Simulation summary

When B on C's site next to P on C's site in 4H-SiC (space group P63mc) (4H polytype, charge +1, spin 1/2, on the quasi-cubic site of C and the quasi-cubic site of C, about C1 symmetry, nucleus: C with 4 Si at 1.85 to 1.90 Å, 3.1 Å from the atom with the most spin) is calculated with r2SCAN on HSE06 geometries, the integrated spin magnetization in the atom's Voronoi volume is 0.037 electrons.
We ran r2SCAN on HSE06 geometries on a H(i)-Si(Hf) pair in ferroelectric orthorhombic HfO2 (charge 0, spin 1/2, about C1 symmetry, nucleus: O with 1 Si at 1.66 Å and 2 Hf at 2.10 to 2.26 Å, 1.66 Å from the atom with the most spin) (remark: this charge is never the stable one; the electron may be partly the host's own) and found that its integrated spin magnetization in the atom's Voronoi volume is 0.051 electrons.